| formula | system | method | remark | lg(A/s⁻¹) for the forward reaction of the adsorbed reactant, T = 250 °C | log10 of the rate constant from the adsorbed state in s⁻¹ at 250 °C |
|---|---|---|---|---|---|
| pristine W(110) | reaction [C2H5O]* + Hf(MeCp)2Me(OMe) → Me* + [C2H5O]Hf(MeCp)2(OMe) (Hf(MeCp)2Me(OMe) = methoxo(methyl)bis(methylcyclopentadienyl)hafnium) at a full inhibitor layer of ethanol (bound by EtOH → C2H5O* + ½ H2; 6.7 per nm²), less one molecule per cell,, 1.48 nm² surface unit cell, gas-phase pressure of 10 Pa | transition-state theory on r²SCAN+rVV10 | not checked against measurements; a higher saddle may lie on the way; an inhibitor lifts off the surface, over an unknown barrier; from a constrained structure, not a true saddle; includes a rearrangement of the surface; the reference layer relaxed to a lower form; the top may be a constrained point on the way into the layer; with estimated vibrations | 9.7 | -15.4 |
| amorphous Si₃N₄ with 4.3 NH₂ and 4.3 NH per 100 Å² of surface | reaction N-H* + Ru(C6H6)(chd) → N-Ru(chd)(C6H6·H)* (Ru(C6H6)(chd) = (benzene)(1,3-cyclohexadiene)ruthenium), 1.16 nm² surface unit cell, gas-phase pressure of 10 Pa | transition-state theory on r²SCAN+rVV10 | this method missed its lab check on sticking probabilities; a lower path may exist; its edge-sharing tetrahedra may be unusually reactive; one patch of a glass that a learned potential made; the slab has a lower form; with estimated vibrations | 13.3 | -4.2 |